{"formula": "HoAgTe2", "sg": "P-42_1m, No. 113", "xc": "r²SCAN+rVV10 and r²SCAN", "wavenumber ν̃ of the most intense IR line [cm⁻¹]": 144, "band strength A of the most intense IR absorption [km/mol]": 249, "sum of infrared (IR) band intensities [km/mol]": 720, "maximum polar-mode LO frequency ωLO [cm⁻¹]": 169}
{"formula": "Na2CrO4", "sg": "Cmcm, No. 63", "xc": "r²SCAN", "wavenumber ν̃ of the most intense IR line [cm⁻¹]": 935, "band strength A of the most intense IR absorption [km/mol]": 753, "sum of infrared (IR) band intensities [km/mol]": 2601, "maximum polar-mode LO frequency ωLO [cm⁻¹]": 1012}
{"formula": "CrOCl", "sg": "Pmmn, No. 59", "xc": "r²SCAN+U+rVV10 and HSE06", "wavenumber ν̃ of the most intense IR line [cm⁻¹]": 524, "band strength A of the most intense IR absorption [km/mol]": 798, "sum of infrared (IR) band intensities [km/mol]": 1535, "maximum polar-mode LO frequency ωLO [cm⁻¹]": 699}
{"formula": "Sr2Ge3O8", "sg": "C2/m, No. 12", "xc": "r²SCAN", "wavenumber ν̃ of the most intense IR line [cm⁻¹]": 362, "band strength A of the most intense IR absorption [km/mol]": 2132, "sum of infrared (IR) band intensities [km/mol]": 8330, "maximum polar-mode LO frequency ωLO [cm⁻¹]": 737}
{"formula": "CuP2O6", "sg": "C2/c, No. 15", "xc": "r²SCAN and HSE06", "wavenumber ν̃ of the most intense IR line [cm⁻¹]": 1232, "band strength A of the most intense IR absorption [km/mol]": 1967, "sum of infrared (IR) band intensities [km/mol]": 6797, "maximum polar-mode LO frequency ωLO [cm⁻¹]": 1357}
{"formula": "AgScHfS4", "sg": "Imma, No. 74", "xc": "r²SCAN", "wavenumber ν̃ of the most intense IR line [cm⁻¹]": 210, "band strength A of the most intense IR absorption [km/mol]": 813, "sum of infrared (IR) band intensities [km/mol]": 4052, "maximum polar-mode LO frequency ωLO [cm⁻¹]": 365}
{"formula": "half-Heusler TiRhSb", "sg": "F-43m", "xc": "r²SCAN", "wavenumber ν̃ of the most intense IR line [cm⁻¹]": 230, "band strength A of the most intense IR absorption [km/mol]": 1391, "sum of infrared (IR) band intensities [km/mol]": 1481, "maximum polar-mode LO frequency ωLO [cm⁻¹]": 279}
{"formula": "Ba2WO5", "sg": "Pnma, No. 62", "xc": "r²SCAN", "wavenumber ν̃ of the most intense IR line [cm⁻¹]": 35, "band strength A of the most intense IR absorption [km/mol]": 2017, "sum of infrared (IR) band intensities [km/mol]": 8101, "maximum polar-mode LO frequency ωLO [cm⁻¹]": 846}
{"formula": "Ca2Ru7O18", "sg": "P-1", "xc": "PBEsol+U", "wavenumber ν̃ of the most intense IR line [cm⁻¹]": 636, "band strength A of the most intense IR absorption [km/mol]": 4794, "sum of infrared (IR) band intensities [km/mol]": 33458, "maximum polar-mode LO frequency ωLO [cm⁻¹]": 779}
{"formula": "melilite-type K2CoV2O7", "xc": "r²SCAN+U and HSE06", "wavenumber ν̃ of the most intense IR line [cm⁻¹]": 760, "band strength A of the most intense IR absorption [km/mol]": 3028, "sum of infrared (IR) band intensities [km/mol]": 7565, "maximum polar-mode LO frequency ωLO [cm⁻¹]": 987}
{"formula": "full-Heusler Fe2TiSi", "xc": "r²SCAN", "wavenumber ν̃ of the most intense IR line [cm⁻¹]": 314, "band strength A of the most intense IR absorption [km/mol]": 5565, "sum of infrared (IR) band intensities [km/mol]": 6392, "maximum polar-mode LO frequency ωLO [cm⁻¹]": 443}
{"formula": "NiHfTeO6", "sg": "P-31c, No. 163", "xc": "r²SCAN+U and HSE06", "wavenumber ν̃ of the most intense IR line [cm⁻¹]": 471, "band strength A of the most intense IR absorption [km/mol]": 2658, "sum of infrared (IR) band intensities [km/mol]": 6723, "maximum polar-mode LO frequency ωLO [cm⁻¹]": 725}
{"formula": "Al5As3S3", "sg": "Pmm2, No. 25", "xc": "r²SCAN", "wavenumber ν̃ of the most intense IR line [cm⁻¹]": 373, "band strength A of the most intense IR absorption [km/mol]": 1043, "sum of infrared (IR) band intensities [km/mol]": 4837, "maximum polar-mode LO frequency ωLO [cm⁻¹]": 551}
{"formula": "arsenopyrite-type RuSbTe", "sg": "P21/c", "xc": "r²SCAN", "wavenumber ν̃ of the most intense IR line [cm⁻¹]": 212, "band strength A of the most intense IR absorption [km/mol]": 568, "sum of infrared (IR) band intensities [km/mol]": 1661, "maximum polar-mode LO frequency ωLO [cm⁻¹]": 274}
{"formula": "Y2InSbO7", "sg": "Imma, No. 74", "xc": "r²SCAN", "wavenumber ν̃ of the most intense IR line [cm⁻¹]": 381, "band strength A of the most intense IR absorption [km/mol]": 1277, "sum of infrared (IR) band intensities [km/mol]": 8589, "maximum polar-mode LO frequency ωLO [cm⁻¹]": 795}
{"formula": "CdGeN2", "sg": "I-42d, No. 122", "xc": "r²SCAN", "wavenumber ν̃ of the most intense IR line [cm⁻¹]": 553, "band strength A of the most intense IR absorption [km/mol]": 1627, "sum of infrared (IR) band intensities [km/mol]": 3866, "maximum polar-mode LO frequency ωLO [cm⁻¹]": 809}
{"formula": "NaBaIrH6", "sg": "F-43m, No. 216", "xc": "r²SCAN", "wavenumber ν̃ of the most intense IR line [cm⁻¹]": 1667, "band strength A of the most intense IR absorption [km/mol]": 5511, "sum of infrared (IR) band intensities [km/mol]": 6144, "maximum polar-mode LO frequency ωLO [cm⁻¹]": 1734}
{"formula": "NiCr2O4", "sg": "Ima2, No. 46", "xc": "r²SCAN+U and HSE06", "wavenumber ν̃ of the most intense IR line [cm⁻¹]": 489, "band strength A of the most intense IR absorption [km/mol]": 961, "sum of infrared (IR) band intensities [km/mol]": 4453, "maximum polar-mode LO frequency ωLO [cm⁻¹]": 722}
{"formula": "Zn2VO4", "sg": "Imma, No. 74", "xc": "r²SCAN+U and HSE06", "wavenumber ν̃ of the most intense IR line [cm⁻¹]": 259, "band strength A of the most intense IR absorption [km/mol]": 1209, "sum of infrared (IR) band intensities [km/mol]": 6732, "maximum polar-mode LO frequency ωLO [cm⁻¹]": 786}
{"formula": "santarosaite (CuB2O4)", "xc": "r²SCAN and HSE06", "wavenumber ν̃ of the most intense IR line [cm⁻¹]": 987, "band strength A of the most intense IR absorption [km/mol]": 1100, "sum of infrared (IR) band intensities [km/mol]": 5961, "maximum polar-mode LO frequency ωLO [cm⁻¹]": 1223}
{"formula": "BaSn2S3", "sg": "P21/m", "xc": "r²SCAN+rVV10 and r²SCAN", "wavenumber ν̃ of the most intense IR line [cm⁻¹]": 165, "band strength A of the most intense IR absorption [km/mol]": 471, "sum of infrared (IR) band intensities [km/mol]": 2999, "maximum polar-mode LO frequency ωLO [cm⁻¹]": 333}
{"formula": "Ag2SiO3", "sg": "P2_12_12_1, No. 19", "xc": "r²SCAN", "wavenumber ν̃ of the most intense IR line [cm⁻¹]": 936, "band strength A of the most intense IR absorption [km/mol]": 500, "sum of infrared (IR) band intensities [km/mol]": 3316, "maximum polar-mode LO frequency ωLO [cm⁻¹]": 1032}
{"formula": "C5H11CoNO7S", "sg": "P2_1, No. 4", "xc": "r²SCAN+rVV10 and HSE06", "wavenumber ν̃ of the most intense IR line [cm⁻¹]": 3174, "band strength A of the most intense IR absorption [km/mol]": 3031, "sum of infrared (IR) band intensities [km/mol]": 16866, "maximum polar-mode LO frequency ωLO [cm⁻¹]": 3646}
{"formula": "Cu2WTe4", "sg": "I-42m", "xc": "r²SCAN+rVV10 and r²SCAN", "wavenumber ν̃ of the most intense IR line [cm⁻¹]": 239, "band strength A of the most intense IR absorption [km/mol]": 106, "sum of infrared (IR) band intensities [km/mol]": 145, "maximum polar-mode LO frequency ωLO [cm⁻¹]": 247}
{"formula": "CuCo4InSe8", "sg": "F-43m, No. 216", "xc": "r²SCAN", "wavenumber ν̃ of the most intense IR line [cm⁻¹]": 247, "band strength A of the most intense IR absorption [km/mol]": 137, "sum of infrared (IR) band intensities [km/mol]": 401, "maximum polar-mode LO frequency ωLO [cm⁻¹]": 294}
{"formula": "Rb2AgTaS4", "sg": "Fddd, No. 70", "xc": "r²SCAN+rVV10 and r²SCAN", "wavenumber ν̃ of the most intense IR line [cm⁻¹]": 397, "band strength A of the most intense IR absorption [km/mol]": 395, "sum of infrared (IR) band intensities [km/mol]": 1100, "maximum polar-mode LO frequency ωLO [cm⁻¹]": 423}
{"formula": "TaCl4", "sg": "C2/m, No. 12", "xc": "r²SCAN+rVV10 and r²SCAN", "wavenumber ν̃ of the most intense IR line [cm⁻¹]": 364, "band strength A of the most intense IR absorption [km/mol]": 272, "sum of infrared (IR) band intensities [km/mol]": 666, "maximum polar-mode LO frequency ωLO [cm⁻¹]": 409}
{"formula": "La4O4Se2S", "sg": "Amm2, No. 38", "xc": "r²SCAN", "wavenumber ν̃ of the most intense IR line [cm⁻¹]": 290, "band strength A of the most intense IR absorption [km/mol]": 2435, "sum of infrared (IR) band intensities [km/mol]": 9121, "maximum polar-mode LO frequency ωLO [cm⁻¹]": 516}
{"formula": "MgGaAlSe4", "sg": "I-4, No. 82", "xc": "r²SCAN+rVV10 and r²SCAN", "wavenumber ν̃ of the most intense IR line [cm⁻¹]": 350, "band strength A of the most intense IR absorption [km/mol]": 517, "sum of infrared (IR) band intensities [km/mol]": 1986, "maximum polar-mode LO frequency ωLO [cm⁻¹]": 398}
{"formula": "Ba2HoRuO6", "sg": "Fm-3m", "xc": "r²SCAN and HSE06", "wavenumber ν̃ of the most intense IR line [cm⁻¹]": 535, "band strength A of the most intense IR absorption [km/mol]": 6757, "sum of infrared (IR) band intensities [km/mol]": 12810, "maximum polar-mode LO frequency ωLO [cm⁻¹]": 718}
{"formula": "BiSbTe3", "sg": "P2_1/m, No. 11", "xc": "r²SCAN+rVV10 and r²SCAN", "wavenumber ν̃ of the most intense IR line [cm⁻¹]": 68, "band strength A of the most intense IR absorption [km/mol]": 1071, "sum of infrared (IR) band intensities [km/mol]": 2480, "maximum polar-mode LO frequency ωLO [cm⁻¹]": 171}
{"formula": "NaCrSe2", "sg": "R-3m, No. 166", "xc": "r²SCAN and HSE06", "wavenumber ν̃ of the most intense IR line [cm⁻¹]": 238, "band strength A of the most intense IR absorption [km/mol]": 558, "sum of infrared (IR) band intensities [km/mol]": 832, "maximum polar-mode LO frequency ωLO [cm⁻¹]": 283}